DFT results

TPSS run on Nb2CN (C2/m) finished: DOS near EF (about ±0.2 eV) = 0.353 states/eV per atom
PBE run on tetragonal CoFe2Ni intermetallic (P4mm, #99) finished: DOS near EF (about ±0.2 eV) = 1.048 states/eV per atom, ⟨vF⟩ = 2.607 10⁵ m/s, spin polarisation in the vicinity of the Fermi level = -58.59 %, highest spin magnetic moment among all atomic sites = 2.504 μB, ħω_p (directional average) = 5.747 eV, basal-plane Drude plasma energy ħω_p = 5.853 eV
PBEsol run on rhombohedral Co3RuGeSi3 (R3, #146), (0001) biaxial strain, ε = +1.5% finished: DOS near EF (about ±0.2 eV) = 0.665 states/eV per atom, spin polarisation in the vicinity of the Fermi level = -41.29 %, highest spin magnetic moment among all atomic sites = 0.268 μB, strain-induced change in total energy = 5.961 meV/atom
LDA run on orthorhombic ordered Cs0.5K0.5CaP (Pmmm, #47) finished: DOS near EF (about ±0.2 eV) = 0.313 states/eV per atom